trigonal scandium copper indium oxide ScCu2InO4 (P-3m1) | DFT (r2SCAN) | average volume per atom 13.3 Å³ per atom
tetragonal intermetallic FeIr6Co (P4/mmm) | MACE-MPA-0 (machine-learned potential) (remark: not the ground state) | elastic stiffness constant C44 232.3 GPa